Computed values

- P42/nmc ZrO2(100) on F-43m TiPtSn(110): r²SCAN+rVV10 with HSE06 band edges valence offset (film less substrate) -3.85 eV, conduction offset (film less substrate) 0.640 eV
- antimony(0001) bonded to lithium niobate (112̄0) (lithium niobate structure): r²SCAN+rVV10 spacing 2.54 Å
- cubic YIr₂(111) grown on cubic copper(111), lattice match 2: r²SCAN+rVV10 work of separation 3.14 J/m², shortest distance across 2.42 Å, contact potential -1.39 eV
- tetragonal copper aluminum ditelluride (103)/hexagonal molybdenum ditelluride (0001) heterojunction, lattice match 2: r²SCAN+rVV10 with HSE06 band edges valence offset (film less substrate) -0.552 eV, conduction offset (film less substrate) 0.350 eV
- I-42d AgAlTe2(110) on P-3m1 BaMg2P2(0001), fit 2: r²SCAN+rVV10 work of separation 0.599 J/m², shortest distance across 2.36 Å, interface dipole 1.33 eV
- cubic aluminum(111) grown on rhombohedral boron suboxide (0001), lattice match 2: r²SCAN+rVV10 (remark: this method failed a lab check: work of separation) work of separation 2.49 J/m²
- orthorhombic lead zirconate (100) grown on orthorhombic silver selenate (011): r²SCAN+rVV10 work of separation 0.902 J/m², shortest distance across 2.09 Å, interface dipole -1.01 eV
- Pm-3m RuAl(110) on Fd-3m MgAl2O4(110): r²SCAN+rVV10 with HSE06 band edges (remark: this method failed a lab check: a barrier's change between two metals on one substrate) electron barrier 3.33 eV, hole barrier 3.94 eV
- hexagonal silver aluminate (101̄0) grown on cubic strontium zirconate (110): r²SCAN+rVV10 work of separation 1.02 J/m², shortest distance across 1.88 Å, interface dipole 0.869 eV
- tetragonal tin(100) grown on orthorhombic titanium monoboride (210), lattice match 4: r²SCAN+rVV10 work of separation 2.28 J/m², shortest distance across 2.32 Å, contact potential -0.143 eV
- rhombohedral ZnAlAsSe (space group R3m, no. 160): r²SCAN density 4.49 g/cm³, energy above competing phases 1 meV/atom, cohesive energy 3.35 eV/atom
- WTeSe on PtTeSe: r²SCAN+rVV10 with HSE06 band edges electron barrier from the lower sheet into the upper 0.542 eV